Computed values

When the band of the Mo-O stretch of O bonded to Mo (one mode per cell) at the reacting site after the step O-MoOCl3* + H2S → O-MoOCl2(SH)* + HCl (earlier: MoOCl4 binds at O-H and loses Cl as HCl) on α-cristobalite SiO2(101) with 4.9 single silanols per nm² (1.6 nm² cell) is calculated with PBEsol (remark: not checked against measurements; the product may have lower forms; rough, from few k-points), the IR intensity per cell summed over both in-plane directions is 120 km/mol.

We ran r²SCAN+rVV10 on the band of the symmetric N-H stretch of weakly hydrogen-bonded NH2 bonded to Si (3 modes per cell) at the reacting site before the step N-H* + RuCp2 → N-Ru(C5H5)* + CpH on β-Si3N4(0001) with 6.0 NH2 and 6.0 NH per nm² (1.5 nm² cell) (remark: not checked against measurements) and found that its infrared intensity per cell for polarization perpendicular to the surface is 0.0 km/mol.

When the band of the antisymmetric N-H stretch of NH2 bonded to Si (2 modes per cell) at the reacting site before the step N-H* + Hf(NEtMe)4 → N-Hf(NEtMe)3* + HNEtMe on Si(100)-(2×1), with one NH2 and one H on each dimer, and every NH2 on the same side of the row (1.2 nm² cell) is calculated with PBEsol (remark: not checked against measurements), the infrared intensity per cell for polarization perpendicular to the surface is 1.6 km/mol.

We ran rev-vdW-DF2 on the band of the bend of OH bonded to two Hf (the 3rd highest in wavenumber of 5 such; one mode per cell) at the reacting site before the step O-H* + MoO2Cl2 → O-MoO2Cl* + HCl on amorphous HfO₂ with a surface OH density of 6.7 nm⁻² (computational cell 1.2 nm² in area) (remark: not checked against measurements; one small patch, and a learned potential made the glass) and found that its infrared intensity per cell for polarization perpendicular to the surface is 6.8 km/mol.

When the band of the in-plane vibration of H bonded to three Ru (mixed with the up-and-down vibration of H bonded to three Ru; the higher in wavenumber of 2 such; one mode per cell) at the reacting site after the step C5H5* → C5H4* + H* (earlier: Cp is adsorbed alone) on bare Ru(0001) (1.0 nm² cell) is calculated with PBEsol (remark: not checked against measurements; the product may have lower forms), the infrared intensity per cell for polarization perpendicular to the surface is 0.3 km/mol.

When the band of the symmetric C-H stretch of CH3 bonded to three Mo (one mode per cell) at the reacting site after the step OMe* → O* + CH3* (earlier: OMe is adsorbed alone) on bare Mo(110) (1.1 nm² cell) is calculated with PBEsol (remark: not checked against measurements; the product may have lower forms), the infrared intensity per cell for polarization perpendicular to the surface is 0.4 km/mol.

When the band of the O-H stretch of OH bonded to Ga and In (one mode per cell) at the reacting site before the step O-H* + TiCl4 → O-TiCl3* + HCl on amorphous InGaZnO₄ with a surface OH density of 6.9 nm⁻² (computational cell 1.2 nm² in area) is calculated with r²SCAN+rVV10 (remark: not checked against measurements; one small patch, and a learned potential made the glass), the infrared intensity per cell for polarization perpendicular to the surface is 14 km/mol.

When the band of the rock of CH3 bonded to Si (the higher in wavenumber of 2 such; 2 modes per cell) at the reacting site after the step SiMe2(NMe2)2 → SiMe2(NMe2)* + NMe2* on adsorbate-free α-Al₂O₃(0001) (computational cell 1.4 nm² in area) is calculated with PBEsol (remark: not checked against measurements; other bonds also changed, which the equation doesn't show; the product may have lower forms; rough, from few k-points), the IR intensity per cell summed over both in-plane directions is 160 km/mol.